Calculated properties

Formula  Symmetry  Functional  Absorptive part ε2 of the interband dielectric function averaged from 800 to 2500 nm
ZrCuAl2  R-3m  DFT-r2SCAN  34
Sc3TiIn4  P4/mmm  DFT-r2SCAN  25
BaCa2LaIn4  R-3m  DFT-r2SCAN  25
Sr3Ag2Si4  C2/m  DFT-r2SCAN  12
Sc3AuAl3Ge2  P-62m  DFT-r2SCAN  28
ScTiAu4Al2  P4/mmm  DFT-r2SCAN  30
NbIr4Zn3  P4/mmm  DFT-r2SCAN  18
TiMoZn2  P4/mmm  DFT-r2SCAN  33
CaGa4Al2  Cmcm  DFT-r2SCAN  22
YPdSn  P-62m  DFT-r2SCAN  21
Pd3Se8  R-3  DFT-r2SCAN  21
Ba2Rh5Sb4  Fmmm  DFT-r2SCAN  26
MoPd2Ge3  Pmc21  DFT-r2SCAN  22
Mg4RuIrSi2  P-6m2  DFT-r2SCAN  10
BaAgSi2  Cmcm  DFT-r2SCAN  22
Ti2Si2AsSe  P4mm  DFT-r2SCAN  21